r²SCAN+rVV10 run on Rb3Ac3UTe8 (rubidium actinium uranium telluride) in R-3m finished: spontaneous magnetization = 0.035 T
HSE06 hybrid DFT run on YPSe3S in P-1 finished: computed E_gap = 2.15 eV
r2SCAN meta-GGA run on YMg14Ni intermetallic in Amm2 finished: mean atomic volume = 22.2 A^3/atom
r2SCAN meta-GGA run on Pd4Pt4Ag intermetallic in I4/mmm finished: DOS at the Fermi level (SOC included) = 1.29 per eV per atom